Simulation summary

trigonal Sn<sub>3</sub>Br<sub>2</sub>I<sub>4</sub> (space group P-3m1), external pressure of 2 GPa by r²SCAN0 → theoretical E<sub>g</sub>^dir 2.824 eV
trigonal Hg<sub>3</sub>Zn<sub>5</sub>S<sub>6</sub>Te<sub>2</sub> (space group P3m1), [0001] axis strained uniaxially by -0.5% by revPBE0 → theoretical energy band gap 1.33 eV
Ag2SiS3 (space group P21/c), +3% biaxial strain in the (001) plane, other dimensions held by r²SCAN → effective mass of electrons 0.27 m_e
trigonal Hg<sub>3</sub>Zn<sub>5</sub>S<sub>6</sub>Se<sub>2</sub> (space group P3m1), -0.8% equibiaxial strain in (0001) by HSE06 → theoretical E<sub>g</sub>^dir 0.677 eV
tetragonal V<sub>2</sub>FeCo (space group P4/mmm) by PBEsol → enthalpy of formation -0.12 eV per atom
As2 Br2 Mo1 W1 (space group P3m1), (0001)-plane biaxial strain: +2%, cell clamped out of plane by TASK → effective mass of electrons 0.72 m_e
tetragonal MnNi<sub>6</sub>Ga (space group P4/mmm) by WC → DOS near E<sub>F</sub> (about ±0.2 eV) 0.909 states/eV per atom, spin polarisation of the electronic states near the Fermi level -19.69 %, largest local magnetic moment (spin contribution) 2.974 μB
rhombohedral MnB<sub>2</sub>GeO<sub>6</sub> (space group R-3), spin-restricted by PBEsol → ΔE vs. FM start 1991 meV per Mn atom
rhombohedral phosphorus, -3% equibiaxial strain in (0001) by LDA → reflectance R at λ = 589 nm 60.62 %, index of refraction at 589 nm 4.621, extinction coefficient at 589 nm 3.917, index of refraction at 193 nm 1.044, extinction coefficient at 193 nm 3.189; vs measured: unstrained P (isometric (colorless or yellow), I-43m): refractive index = 2.158 (at 486 nm)
rhombohedral BSiSbN<sub>4</sub> (space group R3) by rVV10 → theoretical E<sub>g</sub>^dir 2.690 eV
orthorhombic Fr<sub>3</sub>RbAg<sub>4</sub> (space group Pmmm) by r²SCAN → volume per atom 43.8 A^3/atom
monoclinic ordered SrTe<sub>0.8</sub>Se<sub>0.2</sub> (space group C2/m) by r²SCAN (remark: doubtful) → effective mass of electrons 0.37 m_e
hexagonal NbAg<sub>2</sub> (space group P6/mmm) by PBEsol → DOS near E<sub>F</sub> (about ±0.2 eV) 0.315 states/eV per atom, mean Fermi velocity ⟨v<sub>F</sub>⟩ 5.054 10⁵ m/s
monoclinic Zn<sub>4</sub>Sn<sub>3</sub>SiP<sub>8</sub> (space group C2) by r²SCAN → effective mass of electrons 0.37 m_e
monoclinic RbKLiAs (space group P2<sub>1</sub>/m) by HSE06 → D<sub>calc</sub> 2.662 g cm⁻³, average nearest-neighbor distance 2.971 angstrom, unit-cell edge length a 6.383 angstrom, cell length b 6.082 angstrom, unit-cell edge length c 6.829 angstrom, β angle of the conventional unit cell 103.8 deg
hexagonal BaCo<sub>2</sub>Ge (space group P6<sub>3</sub>/mmc) by r²SCAN → net spin moment 0.83 Bohr magnetons per atom